Calculated properties

Formula	Space group	Case	Functional	Substitution energy [eV]
SrScSb	I4/mmm	titanium incorporated on the scandium sublattice, 1/10 substitution	PET-OMat-S (machine-learned potential)	0.74